DFT results

Crystal & Space group & System & Functional & Remark & Result \\
\hline
bcc K (001) & - & 7.8 Å thick film & r2SCAN meta-GGA & doubtful: the k-mesh, or the interpolation on it, may be too coarse & near-Fermi-level density of states (DOS, window half-width ≈ 0.2 eV) 0.910 states/eV per atom \\
Hf$_2$N$_3$Zr$_2$ (11$\bar{2}$0) & R3m & 6.4 Å thick film & GGA-PBE & - & near-Fermi-level density of states (DOS, window half-width ≈ 0.2 eV) 0.632 states/eV per atom \\
CoRh (11$\bar{2}$0) & R$\bar{3}$m & 4.0 Å thick film & AM05 & - & near-Fermi-level density of states (DOS, window half-width ≈ 0.2 eV) 1.800 states/eV per atom; spin polarization around the Fermi energy -30.23 %; max. atomic spin moment m$_s$ 2.064 Bohr magnetons \\
MnNiSe$_2$ & R3m & - & DFT-LDA & - & near-Fermi-level density of states (DOS, window half-width ≈ 0.2 eV) 0.505 states/eV per atom; avg. Fermi velocity v$_F$ 3.581 10⁵ m/s; spin polarization around the Fermi energy 52.33 %; max. atomic spin moment m$_s$ 3.595 Bohr magnetons \\
In (10$\bar{1}$0) & P6$_3$/mmc & 11.4 Å thick film & optB88-vdW & - & near-Fermi-level density of states (DOS, window half-width ≈ 0.2 eV) 0.515 states/eV per atom \\
CoFeO$_4$ & P2/m & - & r2SCAN+rVV10 & - & near-Fermi-level density of states (DOS, window half-width ≈ 0.2 eV) 0.262 states/eV per atom; spin polarization around the Fermi energy -97.36 %; max. atomic spin moment m$_s$ 2.215 Bohr magnetons \\
AlLi & - & thin film exposing the (110) face, thickness ≈ 11 Å & DFT-LDA & - & near-Fermi-level density of states (DOS, window half-width ≈ 0.2 eV) 0.238 states/eV per atom \\
GaIn$_2$ & I4/mmm & - & r2SCAN+D3(BJ) & - & near-Fermi-level density of states (DOS, window half-width ≈ 0.2 eV) 0.372 states/eV per atom; avg. Fermi velocity v$_F$ 12.12 10⁵ m/s \\
Fe$_2$TiV (110) & P4/mmm & 8.1 Å thick film & GGA-PBEsol & doubtful & near-Fermi-level density of states (DOS, window half-width ≈ 0.2 eV) 0.719 states/eV per atom \\
alpha-Zr (0001) & P6$_3$/mmc & 12.8 Å thick film & GGA-PBEsol & - & near-Fermi-level density of states (DOS, window half-width ≈ 0.2 eV) 1.253 states/eV per atom \\
fcc Ir (001) & Fm$\bar{3}$m & 9.6 Å thick film & GGA-PBEsol & - & near-Fermi-level density of states (DOS, window half-width ≈ 0.2 eV) 1.015 states/eV per atom \\
CNNb$_2$ (10$\bar{1}$0) & R$\bar{3}$m & 3.6 Å thick film & DFT-LDA & - & near-Fermi-level density of states (DOS, window half-width ≈ 0.2 eV) 0.515 states/eV per atom \\
Cd & - & thin film exposing the (111) face, thickness ≈ 13 Å & GGA-PBE & - & near-Fermi-level density of states (DOS, window half-width ≈ 0.2 eV) 0.356 states/eV per atom \\
AgCa (100) & Cmcm & 8.2 Å thick film & r2SCAN+rVV10 & doubtful & near-Fermi-level density of states (DOS, window half-width ≈ 0.2 eV) 0.617 states/eV per atom \\
CoSi$_2$ & - & thin film exposing the (111) face, thickness ≈ 9 Å & WC & - & near-Fermi-level density of states (DOS, window half-width ≈ 0.2 eV) 0.655 states/eV per atom \\
L12 TiZn$_3$ & Pm$\bar{3}$m & - & DFT-LDA & - & near-Fermi-level density of states (DOS, window half-width ≈ 0.2 eV) 0.777 states/eV per atom; avg. Fermi velocity v$_F$ 3.562 10⁵ m/s \\
BaMg$_2$N$_2$ (110) & P2/m & 10.7 Å thick film & r2SCAN+D4 & - & near-Fermi-level density of states (DOS, window half-width ≈ 0.2 eV) 0.061 states/eV per atom \\
NiRuSi$_4$ & P4/mmm & - & r2SCAN meta-GGA & - & near-Fermi-level density of states (DOS, window half-width ≈ 0.2 eV) 0.359 states/eV per atom \\
FeSb$_4$Ti (100) & I422 & 10.0 Å thick film & GGA-PBE & - & near-Fermi-level density of states (DOS, window half-width ≈ 0.2 eV) 0.704 states/eV per atom; spin polarization around the Fermi energy -10.98 %; max. atomic spin moment m$_s$ 2.615 Bohr magnetons \\
ClFe$_2$P & P4mm & 2D sheet, 2 ML & DFT-LDA & doubtful & near-Fermi-level density of states (DOS, window half-width ≈ 0.2 eV) 0.756 states/eV per atom \\
CoH$_6$Sr$_2$ (111) & Fm$\bar{3}$m & 17.2 Å thick film & DFT-LDA & - & near-Fermi-level density of states (DOS, window half-width ≈ 0.2 eV) 0.193 states/eV per atom \\
PdPtSi$_2$ (100) & Pmn2$_1$ & 5.3 Å thick film & GGA-PBEsol & - & near-Fermi-level density of states (DOS, window half-width ≈ 0.2 eV) 0.455 states/eV per atom \\
Cu$_2$ScZr & P4/mmm & - & GGA-PBE & - & near-Fermi-level density of states (DOS, window half-width ≈ 0.2 eV) 1.101 states/eV per atom; avg. Fermi velocity v$_F$ 2.687 10⁵ m/s \\
B20 AlPt & P2$_1$3 & - & r2SCAN+rVV10 & doubtful & near-Fermi-level density of states (DOS, window half-width ≈ 0.2 eV) 0.165 states/eV per atom \\
beta-SrSi2 & I41/amd & (100) surface, 8.8 Å film & r2SCAN meta-GGA & doubtful & near-Fermi-level density of states (DOS, window half-width ≈ 0.2 eV) 0.393 states/eV per atom \\
SiPb & P63mc & (11-20) surface, 6.6 Å film & PBE+D3(BJ) & doubtful & near-Fermi-level density of states (DOS, window half-width ≈ 0.2 eV) 0.455 states/eV per atom \\
CW$_2$ (010) & Pbcn & 6.0 Å thick film & GGA-PBEsol & - & near-Fermi-level density of states (DOS, window half-width ≈ 0.2 eV) 0.648 states/eV per atom \\
CN$_2$NbTi$_2$ (001) & Immm & 18.3 Å thick film & GGA-PBE & - & near-Fermi-level density of states (DOS, window half-width ≈ 0.2 eV) 0.418 states/eV per atom \\
BBeTi & P$\bar{6}$m2 & - & GGA-PBE & - & near-Fermi-level density of states (DOS, window half-width ≈ 0.2 eV) 0.400 states/eV per atom; avg. Fermi velocity v$_F$ 4.788 10⁵ m/s \\
Au$_2$Ti & - & thin film exposing the (001) face, t ≈ 13 Å, outermost Au atoms replaced with Pd & LDA (VWN) & - & near-Fermi-level density of states (DOS, window half-width ≈ 0.2 eV) 0.999 states/eV per atom; max. atomic spin moment m$_s$ 0.000 Bohr magnetons \\
SrSi & - & (100) film, about 9 Å thick, with Zr for the outermost Sr & DFT-LDA & - & near-Fermi-level density of states (DOS, window half-width ≈ 0.2 eV) 1.255 states/eV per atom \\
HfN$_3$TiV & P3m1 & - & GGA-PBE & doubtful & near-Fermi-level density of states (DOS, window half-width ≈ 0.2 eV) 0.514 states/eV per atom; Hill shear modulus 162.3 GPa; Young's modulus (Voigt–Reuss–Hill average) 404.9 GPa; elastic stiffness coefficient c$_{11}$ 460.9 GPa; elastic stiffness coefficient c$_{12}$ 139.0 GPa; elastic stiffness coefficient c$_{13}$ 189.9 GPa \\